Mg2Al2Se5 (space group P-3m1) (element: Se) was studied in r2SCAN+rVV10, where its E_f(V_Se) at the surface equals 4.37 eV.
Ga2AlSe3 (space group P-31m) (element: Se) was studied in r2SCAN+rVV10, where its E_f(V_Se) at the surface equals 3.43 eV.
CaY2Th4Se12 (space group P-31m) (element: Se) was studied in r2SCAN+rVV10, where its E_f(V_Se) at the surface equals 4.67 eV.
ThHf2Se6 (space group P-31m) (element: Se) was studied in r2SCAN+D4, where its E_f(V_Se) at the surface equals 4.22 eV.